Calculated properties

| crystal | symmetry | method | result |
|---|---|---|---|
| InBr₂F | No. 71 | r²SCAN + SOC | valence-band spin splitting 0.00 meV; spin-splitting coefficient αVB 0.00 eV Å; SOC-induced conduction-band spin splitting 0.00 meV; coefficient α of the linear-in-k spin splitting in the conduction band 0.00 eV Å |
| Cu₃Sc₃Sb₄ | No. 220 | HSE06 hybrid DFT | theoretical energy band gap 0.56 eV |
| SnBa₂Se₂S₂ | No. 11 | r²SCAN+rVV10 | shear modulus 16.1 GPa; elastic modulus (E) 41.6 GPa; Poisson's ratio (μ) 0.29; volumetric mass density 4.76 g/cm^3; K 32.5 GPa; universal anisotropy factor AU 1.3 |
| CuTh₂Si₃ | No. 187 | r2SCAN meta-GGA | absorption cross section per unit volume of a small sphere in water from 400 to 700 nm 13 μm²/μm³; absorption cross section per unit volume of a small sphere in water from 700 to 1350 nm 4.5 μm²/μm³ |
| AlSc | No. 55 | r2SCAN meta-GGA | imaginary part of the interband dielectric function at 0.5 eV 38; imaginary part of the interband dielectric function at 0.75 eV 31; imaginary part of the interband dielectric function at 1 eV 32; imaginary part of the interband dielectric function at 1.25 eV 30; imaginary part of the interband dielectric function at 1.5 eV 28; imaginary part of the interband dielectric function at 2 eV 22 |
| Na3Eu(PO4)2 | C2/m | r2SCAN meta-GGA | atomic volume 12.3 Å³ per atom |
| VPbLiCl₆ | No. 149 | r²SCAN+U | V-site Vzz 7.42 ×10²¹ V/m²; (Vxx − Vyy)/Vzz at the V site 0.00; magnitude of the V quadrupole coupling constant 9.32 MHz; V NQR frequency ν_NQR (highest line) 2.00 MHz; Cl-site Vzz 9.97 ×10²¹ V/m²; (Vxx − Vyy)/Vzz at the Cl site 0.56 |
| VTiFrF₆ | No. 74 | r²SCAN+U | atomic volume 16.7 Å³ per atom |
| Sr2BiI | R-3m | r²SCAN+rVV10 | average electron effective mass 0.39 m_e |
| Y3MgAgAu2Al2 | Amm2 | r2SCAN meta-GGA | width of the energy range where the principal components of Re ε differ in sign 0.00 eV; mean ε2 over 800–2500 nm (interband only, no Drude term) 32 |
| Ga₃Ir₄MnLa₂ | No. 115 | r2SCAN meta-GGA | atomic volume 18.9 Å³ per atom |
| La3Ni4Zn4 | Immm | r2SCAN meta-GGA | lanthanum 5d density of states at the Fermi energy per eV per lanthanum atom 0.76; lanthanum 4f density of states at the Fermi energy per eV per lanthanum atom 0.11; nickel 3d density of states at the Fermi energy per eV per nickel atom 0.36; zinc 3d density of states at the Fermi energy per eV per zinc atom 0.009 |
| Np₄Na₃O₁₂ | No. 15 | HSE06 hybrid DFT | theoretical energy band gap 2.80 eV |
| RhNi₂Hf₃ | No. 65 | r2SCAN meta-GGA | first-neighbor distance r(Hf–Ni) 2.64 Å; first-neighbor distance r(Hf–Rh) 2.73 Å |
| RbSr(BH4)3 | Pna21 | r²SCAN shifted to the HSE06 gap | direct absorption edge (α = 1 μm⁻¹) 7.31 eV; theoretical absorption edge offset above Eg 0.16 eV; direct absorption edge (α = 10 μm⁻¹) 7.55 eV; coefficient of direct absorption for 589 nm light 0.00 per μm; theoretical maximum power conversion efficiency of a 0.5 μm thick solar cell from direct absorption 0.0 % |
| Sm₂NdNa₃S₆ | No. 12 | r2SCAN meta-GGA | average Bader volume per Na atom 9.5 Å^3; average Bader volume per Nd atom 18.9 Å^3; average Bader volume per Sm atom 17.7 Å^3; average Bader volume per S atom 34.1 Å^3 |